{"formula": "magnesium sesquicarbide", "sg": "C2/m", "case": "substitutional nitrogen impurity at the carbon site (5-fold site), 1 in 36", "xc": "LDA", "remark": "doubtful: it includes the strain energy of another functional's geometry", "substitution energy [eV]": -0.95}
{"formula": "Al2InN4Sc", "sg": "C2/m", "case": "substitutional lead impurity at the aluminum site, 1 in 8", "xc": "SCAN+rVV10", "remark": "doubtful: it includes the strain energy of another functional's geometry", "substitution energy [eV]": 7.48}
{"formula": "Cu3S4Sb", "sg": "Pmn21", "case": "substitutional cadmium impurity at the antimony site, 1 in 4", "xc": "MACE-MPA-0 (machine-learned potential)", "substitution energy [eV]": -0.29}
{"formula": "MoTa5", "sg": "C2/m", "case": "substitutional hafnium impurity at the tantalum site (site 3 of 3), 1 in 20", "xc": "PBEsol", "substitution energy [eV]": 0.38}
{"formula": "RuSi2Ta2", "sg": "C2/m", "case": "substitutional aluminum impurity at the silicon site, 1 in 12", "xc": "HSE06", "remark": "doubtful: it includes the strain energy of another functional's geometry", "substitution energy [eV]": 0.91}
{"formula": "Fe3Ni4Pd", "sg": "Pmma", "case": "substitutional ruthenium impurity at the iron site (site 3 of 3), 1 in 12", "xc": "PET-OMat-S (machine-learned potential)", "substitution energy [eV]": 0.69}
{"formula": "Hg3Zn4Te7", "sg": "Cm", "case": "Ag substituting for Zn (site 1 of 4), 1 in 12", "xc": "r2SCAN", "substitution energy [eV]": 1.16}
{"formula": "La3Mn2O14Sb3", "sg": "R-3m", "case": "substitutional iron impurity at the manganese site (8-fold site), 1 in 4", "xc": "HSE06", "remark": "doubtful: it includes the strain energy of another functional's geometry", "substitution energy [eV]": 1.58}